Simulation summary

According to transition-state theory on rev-vdW-DF2//r2SCAN+rVV10 (no better than guessing on published processes), the initial uptake of tetraisopropoxohafnium after the inhibitor bis(dimethylamino)dimethylsilane (100 Pa; a layer with a one-molecule gap in each cell wherever it stays) on pristine W(110) compared with an amorphous Si3N4 surface carrying 4.3 NH2 and 4.3 NH groups per nm² (precursor supplied at 10 Pa) (remark: this method missed its lab check on sticking probabilities; first steps on ideal surfaces, not a film's selectivity; one patch of a glass that a learned potential made; the slab has a lower form; this approach missed its lab check on selectivity; uptake on W(110) may be too high) has a log10 of the uptake rate on W(110) over that on Si3N4 (150 °C) of 0.1 and a log10 of the uptake rate on W(110) over that on Si3N4 (250 °C) of 1.6.